Calculated properties

TiSi2 in No. 63, F bound to the Ti vacancy, F next to 1 Si, host Si displaced off the lattice sites by DFT-r2SCAN (remark: not checked against measurements) -> binding energy of interstitial F to the vacancy (positive if they attract, without zero-point energy) 1.75 eV, binding energy of interstitial F to the vacancy (positive if they attract, with zero-point energy) 1.76 eV
AlTi in No. 123, F bound to the Al vacancy, F next to 4 Ti by PBEsol on rescaled r2SCAN geometries (remark: not checked against measurements; run without spin, though r2SCAN would give the crystal moments) -> binding energy of interstitial F to the vacancy (positive if they attract, without zero-point energy) 1.98 eV, binding energy of interstitial F to the vacancy (positive if they attract, with zero-point energy from r2SCAN) 1.98 eV